AsI2PTe2 [No. 156] / optB86b-vdW / mass density 5.57 g/cm3 / energy relative to competing phases 52 meV/atom
NaLiMg2As2 [P-4m2] / r²SCAN+rVV10 / ΔE_f -0.8 eV atom⁻¹
ordered Na0.5Li0.5Au2 [No. 216] / DFT-r2SCAN / ΔE_f -0.4 eV atom⁻¹
Ga2I4Sr [No. 65] / r²SCAN+rVV10 / magnetic moment per atom 0.0 μ_B/atom
GeN2Se2Th2 [No. 166] / r²SCAN, of the electrons alone, at long wavelengths / refractive index (RI) 3.173 / refractive index anisotropy (Δn) 0.074
ThCr2Si2-type Ir2Si2Y / DFT-r2SCAN / ΔE_f -1.2 eV atom⁻¹
Br6SrTh [No. 51] / r²SCAN+rVV10 / cell volume per atom 30 Å^3/atom
Mo5OsRe2 [No. 25] / DFT-r2SCAN / mass density 14.12 g/cm3 / energy relative to competing phases 43 meV/atom / cohesive energy of the solid 6.41 eV atom⁻¹ / N(E_F) 0.86 per eV per atom
Al4C4Si [No. 87] / DFT-r2SCAN / mass density 2.93 g/cm3 / cohesive energy of the solid 5.45 eV atom⁻¹; vs experiment: Al4C4Si (hexagonal, P63mc): density = 3.03 g/cm³
Mg2HfTl [P4/mmm] / DFT-r2SCAN / ΔE_f 0.0 eV atom⁻¹
NiPtSr6Y2 [No. 38] / DFT-r2SCAN / mass density 3.92 g/cm3 / cohesive energy of the solid 3.22 eV atom⁻¹
LiBr2 [I4/mmm] / DD-r²SCANH with spin-orbit coupling / calculated band gap 3.9 eV
Au2GaMg [No. 194] / DFT-r2SCAN / mass density 11.20 g/cm3 / energy relative to competing phases -23 meV/atom / cohesive energy of the solid 3.29 eV atom⁻¹ / N(E_F) 0.21 per eV per atom
double perovskite Ba2NbO6Sc / DFT-HSE06 / calculated band gap 4.2 eV
CaF6HgPb [No. 156] / DFT-r2SCAN / ΔE_f -2.8 eV atom⁻¹
Cl8I3Sb [No. 2] / r²SCAN+rVV10 / maximum zone-center phonon frequency (no LO–TO splitting) 358 cm-1 / dominant Raman peak position (150–450 cm⁻¹ window) 339 cm-1 / Raman scattering efficiency of the strongest peak in the 150–450 cm⁻¹ range 2346.4 10⁻⁹ per cm and steradian / total Raman scattering efficiency in the 150–450 cm⁻¹ range (excluding LO modes) 6111.5 10⁻⁹ per cm and steradian / fraction of the full spectrum's integrated Raman intensity due to the strongest line from 150 to 450 cm⁻¹ 22 %